## orthorhombic Hf₃ZrO₈ (Pmm2, no. 25), neutral oxygen vacancy defect (Vac_{O}) (site 6 of 6), 24-atom supercell
DFT (PBE) results
calculated largest energy gap near the Fermi level: 2.461 eV
calculated E_LUMO − E_HOMO: 0.990 eV

## PbCl2-type barium bromide, substitutional selenium on the bromine site (Se_{Br}) (3-fold site), substituted fraction x = 1/16
r2SCAN meta-GGA results
lattice parameter a: 8.340 Å
unit-cell parameter b: 4.918 Å
unit-cell edge length c: 10.10 Å
average distance from the dopant site to its 3 nearest neighbors: 3.458 Å
relative variation of the volume per atom: 0.156 %

## L12 TaCo3 (Pm-3m), (111) surface, 4.1 Å film
DFT (PBEsol) results
nearest-neighbor distance averaged over all atoms: 2.420 Å
film thickness (nucleus to nucleus): 1.947 Å
shortest interatomic distance: 2.420 Å

## GeIn₂Te₄, substitutional iodine on the tellurium site (I_{Te}) (3-fold site) in a sheet, substituted fraction x = 1/16
DFT (PBEsol) results
remark: doubtful
substitutional energy: -0.9 eV